DFT results

| Formula | Space group | Case | experiment | Method | Calculated band gap [eV] |
|---|---|---|---|---|---|
| NiCuAl$_3$ intermetallic | - | thin film exposing the (11-20) face, about 8 Å thick | - | LDA | 0.0 |
| KSnH (potassium tin hydride) | No. 11 | - | - | GW (G0W0@r²SCAN) | 1.2 |
| BaSrMg2Bi4 | I4mm | - | - | SOGGA | 0.0 |
| Pb$_4$CdS$_5$ (lead cadmium sulfide) | No. 87 | (100)-oriented surface, 9.2 Å film | - | LDA | 1.0 |
| indium(III) phosphide(100) | No. 136 | 14.3 Å film | bulk InP (zinc-blende, F-43m): band gap = 1.29 eV | HSE06 | 1.8 |
| Zr$_2$Ti$_3$Ge$_4$ (zirconium titanium germanide) | No. 14 | (010)-oriented surface, 10.3 Å film | - | HSEsol | 0.0 |
| CaSn2S5 | Pmmn | sheet, 2 layers | - | N12 | 1.4 |
| TiTaCN(11-20) | No. 160 | 9.2 Å film | - | HSE06 | 0.0 |
| TiPd$_4$ intermetallic | No. 87 | (001)-oriented surface, 7.7 Å film | - | mBEEF | 0.0 |
| ScAu$_2$Si (scandium gold silicide) | No. 63 | (110)-oriented surface, 11.1 Å film | - | HISS | 0.0 |
| Pt$_2$AgGa$_2$ intermetallic | No. 127 | (100)-oriented surface, 11.1 Å film | - | r2SCAN | 0.0 |
| Mg$_3$CrN$_4$ (magnesium chromium nitride) | No. 12 | - | - | mTASK | 1.8 |
| RbNaPb$_2$As$_2$ (rubidium sodium lead arsenide) | No. 8 | - | - | r2SCAN | 0.4 |
| Ba$_4$SnF$_{10}$ (barium tin fluoride) | No. 87 | (101)-oriented surface, 10.3 Å film | - | HSE06 | 5.0 |
| MgHg$_2$Te$_3$ (magnesium mercury telluride) | No. 9 | - | - | HISS | 1.3 |
| VNi$_2$Al intermetallic | No. 123 | - | VNi2Al (Heusler, Fm-3m): band gap = 0 eV (a metal, no gap) | HSE06 | 0.0 |